DFT results

r²SCAN, harmonic predicts that AgInS2 (R-3m) (element: Ag) has a 1D u_rms(Ag) at 298 K (r2SCAN) of 0.148 Å.